Compound & Symmetry & System & Method & Remark & Result \\
\hline
CdHg$_{4}$Se$_{3}$Te$_{2}$ & Imm2 & (100) facet, t$_{film}$ = 4.5 Å & DFT (LDA) & doubtful: it includes the strain energy of another functional's geometry & surface formation energy 0.33 J/m² \\
KLiZnTe$_{2}$ & I$\bar{4}$m2 & (100) facet, t$_{film}$ = 13.0 Å & DFT-r2SCAN & - & surface formation energy 0.39 J/m² \\
Ru$_{3}$GeSi$_{2}$ & P4/mmm & neutral Ru-site vacancy (14-fold site), supercell size: 24 atoms & DFT-r2SCAN & - & mean radial displacement of the defect's first coordination shell (positive outward) -0.025 Å; maximum host-atom displacement 0.056 Å \\
behoite (BeH$_{2}$O$_{2}$) & - & As substitutional on O (site 2 of 2), 1 in every 16 substituted & DFT-HSE06 & - & cell parameter a 4.946 Å; cell parameter along the b axis 4.685 Å; unit-cell parameter c 7.268 Å; average distance from the dopant site to its nearest neighbor 1.503 Å; relative change in volume per atom 14.45 % \\